Compound; Symmetry; Case; Functional; Remark; Result
GaIn2N4Sc; R3m, No. 160; -; mBEEF; -; mean atomic volume 11.5 Å³/atom
Ag2SSe2Sn; Cmc21, No. 36; -; r²SCAN0; -; theoretical direct band gap 1.772 eV
AsGaIn3PSb2; Cm, No. 8; -; GGA-PBEsol; -; "GH 25.98 GPa; E_Hill 66.93 GPa; highest Gamma-point phonon wavenumber of the calculated cell 327.8 cm^-1; ΔE_mix vs. Cm In3GaAs2Sb2 and Cm In3GaP2Sb2 -0.930 meV per atom; polycrystalline Poisson's ratio ν (Hill average) 0.288; empirically predicted hardness HV 3.923 GPa"
BaGa2MgZn; I-4m2, No. 119; +1% axial strain in the [110] direction; PBEsol+D3(BJ); -; mean atomic volume 22.0 Å³/atom
TiVC; Cmmm; -; r²SCAN+SOC; -; density of states N(E) averaged over approximately EF ± 0.2 eV 0.533 states/eV per atom
CdMg2Se4Zn; Cm, No. 8; -; vdW-DF-C09; -; theoretical electronic band gap 1.66 eV
MoCdInF6; P312; -; GGA-PBEsol; -; min. optical phonon freq. at Γ (imag. as negative) 53.92 cm^-1
Cu4PdSn; F-43m, No. 216; -; TPSS; -; density of states N(E) averaged over approximately EF ± 0.2 eV 0.485 states/eV per atom
ZnGeN2; I-42d; -; GGA-PBEsol; -; εs 10.6
Hf2InN; R3m; -; r²SCAN+rVV10; -; "density of states N(E) averaged over approximately EF ± 0.2 eV 0.351 states/eV per atom; mean carrier speed at the Fermi energy 5.110 10⁵ m/s"
Al3InTi2; Cmmm, No. 65; -; HSE; doubtful: it includes the strain energy of another functional's geometry; enthalpy of formation -0.35 eV atom⁻¹
GeSn; P-6m2, No. 187; +1.5% axial strain in the [0001] direction; r²SCAN; -; "a 4.307 Å; c 7.246 Å; calculated density 5.459 g/cc; mean nearest-neighbor separation 2.578 Å; shortest Ge–X distance (X in the first shell) 2.500 Å; maximum distance from Ge to its first-shell neighbors 2.656 Å"